Cu21W11Se4S40 (space group #1), neutral Va_Cu center
functional: r²SCAN
change in total cell magnetization due to one vacancy: 0.00 μB

Ca5Si2O8(O2) (space group #14)
functional: HSE
calculated bandgap energy: 4.7 eV